reaction in water with reactants H2SO4 and Si(OH)2(OSiH3)2 and products Si(OH)2(OSiH3)(OS(O)2(OH)) and SiH3(OH), undissociated solutes at 1 mol L⁻¹ in pure water, no explicit solvent molecules
functional: DLPNO-CCSD(T)/CBS//B3LYP-D4 plus ωB97M-V/SMD solvation
remark: checked against only a few measurements
free energy of reaction ΔGr (T = 25 °C): 21.8 kJ/mol

the aqueous reaction H2O2 + SiH(OH)(SiH3)(SnH3) → H2O + Si(OH)2(SiH3)(SnH3), undissociated molecules at 1 mol/L in pure water, no explicit solvent
functional: r2SCAN-D4/SMD//B3LYP-D4
remark: checked against only a few measurements
free energy of reaction ΔGr (T = 25 °C): -426.5 kJ/mol

transformation of H3PO4 plus SiH2(OSiH3)2 into P(O)(OH)2(OSiH2OSiH3) plus SiH3(OH) under aqueous conditions, undissociated solutes at 1 mol L⁻¹ in pure water, no explicit solvent molecules
functional: DLPNO-CCSD(T)/CBS//B3LYP-D4 plus ωB97M-V/SMD solvation
remark: checked against only a few measurements
free energy of reaction ΔGr (T = 25 °C): 11.4 kJ/mol

transformation of H3PO4 plus SiH2(OH)(OSiH3) into P(O)(OH)2(OSiH2OH) plus SiH3(OH) under aqueous conditions, undissociated solutes at 1 mol L⁻¹ in pure water, no explicit solvent molecules
functional: ωB97M-V/SMD//B3LYP-D4
remark: checked against only a few measurements
free energy of reaction ΔGr (T = 25 °C): 10.3 kJ/mol
electronic reaction energy: 5.9 kJ/mol

aqueous reaction H3FO6Si4 (SMILES F[Si]12O[SiH]3O[SiH](O[SiH](O3)O1)O2) + H3PO4 → H6FO10PSi4 (SMILES O=P(O)(O)O[Si]1(F)O[SiH]2O[SiH](O)O[SiH](O2)O1), undissociated solutes at 1 mol L⁻¹ in pure water, no explicit solvent molecules
functional: ωB97M-V/C-PCM//B3LYP-D4
remark: checked against only a few measurements
free energy of reaction ΔGr (T = 25 °C): -48.8 kJ/mol

the aqueous reaction SiH2(NH2)(NHSiH3) + H2O → SiH2(OH)(NH2) + SiH3(NH2), undissociated molecules at 1 mol/L in pure water, no explicit solvent
functional: LC-ωPBE-D3(BJ)/SMD//B3LYP-D4
remark: checked against only a few measurements
free energy of reaction ΔGr (T = 25 °C): -36.1 kJ/mol

transformation of SiF2(NH2)2 plus H2O into NH3 plus SiF2(OH)(NH2) under aqueous conditions, undissociated solutes at 1 mol L⁻¹ in pure water, no explicit solvent molecules
functional: DLPNO-CCSD(T)/CBS//B3LYP-D4 plus ωB97M-V/SMD solvation
remark: checked against only a few measurements
free energy of reaction ΔGr (T = 25 °C): -38.5 kJ/mol

the aqueous reaction HF + Ti(OH)3(NHTi(OH)3) → Ti(OH)3(NH2) + TiF(OH)3, undissociated molecules at 1 mol/L in pure water, no explicit solvent
functional: r2SCAN-D4/SMD//B3LYP-D4
remark: checked against only a few measurements; the continuum hydrates HF too weakly
free energy of reaction ΔGr (T = 25 °C): -127.7 kJ/mol

transformation of H2O2 plus SiH2(SiH3)2 into SiH2(OOH)(SiH3) plus SiH4 under aqueous conditions, undissociated solutes at 1 mol L⁻¹ in pure water, no explicit solvent molecules
functional: DLPNO-CCSD(T)/CBS//B3LYP-D4 plus ωB97M-V/SMD solvation
remark: checked against only a few measurements
free energy of reaction ΔGr (T = 25 °C): -51.7 kJ/mol

transformation of H2O plus B(OH)2(NHSiH3) into SiH3(NH2) plus B(OH)3 under aqueous conditions, undissociated solutes at 1 mol L⁻¹ in pure water, no explicit solvent molecules
functional: PBE0-D3(BJ)/SMD//B3LYP-D4
remark: checked against only a few measurements
free energy of reaction ΔGr (T = 25 °C): -25.3 kJ/mol

reaction in water with HF and Si(OH)3(OGa(OH)2(H2O)) as reactants and SiF(OH)3 and Ga(OH)3(H2O) as products, undissociated solutes at 1 mol L⁻¹ in pure water, no explicit solvent molecules
functional: ωB97M-V/SMD//B3LYP-D4
remark: checked against only a few measurements; the continuum hydrates HF too weakly
free energy of reaction ΔGr (T = 25 °C): -23.9 kJ/mol
electronic reaction energy: -3.7 kJ/mol

aqueous reaction Si(OH)(CH3)2(OSi(OH)3) + H3PO4 → Si(OH)(CH3)2(OP(O)(OH)2) + Si(OH)4, undissociated solutes at 1 mol L⁻¹ in pure water, no explicit solvent molecules
functional: PBE0-D3(BJ)/SMD//B3LYP-D4
remark: checked against only a few measurements
free energy of reaction ΔGr (T = 25 °C): 0.1 kJ/mol